K2NaTiOF5 [I4mm]; r²SCAN; magnetic moment 0.00 μB per atom
Li$_{5}$NbO$_{5}$ [P$\bar{1}$]; HSE; calculated band gap 5.52 eV
Pd$_{2}$Cu$_{5}$Ga(201) slab [Pbam]; r²SCAN; WF 4.78 eV
AuGeTe [P$\bar{3}$m1]; r2SCAN+D4; magnetic moment 0.00 μB per atom
chalcopyrite AgGaS2 [I-42d], (110) surface; r²SCAN; VBM depth below vacuum 6.24 eV
TiSi2O6 [C2/c]; HSE; calculated smallest valence-to-conduction band separation at the same k-point 5.35 eV; mass density 3.17 g/cm3; energy above the convex hull of competing phases 39 meV atom⁻¹
TaBeB [P$\bar{6}$m2]; r²SCAN; mass density 11.26 g/cm3; energy above the convex hull of competing phases -81 meV atom⁻¹; crystal binding energy relative to isolated atoms 6.68 eV per atom; D(E$_{F}$) 0.06 per eV per atom
Pd$_{5}$HgZn$_{2}$(116) slab [I4/mmm]; r2SCAN+rVV10; surface formation energy 1.71 J m-2
SnSiO$_{3}$ [R$\bar{3}$]; r2SCAN's bands fitted to HSE06's (with spin-orbit coupling); HSE06+SOC band gap of the bands used 2.01 eV
Zn3Mo2O9 [P21/m]; HSE; calculated band gap 4.50 eV
La$_{3}$SiSb [Cmmm]; r2SCAN+rVV10; mass density 6.12 g/cm3; energy above the convex hull of competing phases 36 meV atom⁻¹; crystal binding energy relative to isolated atoms 5.04 eV per atom; D(E$_{F}$) 0.45 per eV per atom
WMo2O6 [P42/mnm]; r2SCAN+U; B$_{0}$ 219 GPa